formula  symmetry  theory  V/N [A^3/atom]
ScCu2  I4/mmm  MACE-MPA-0 (a learned potential that was trained on PBE), at its own relaxed structure and not DFT's  15.2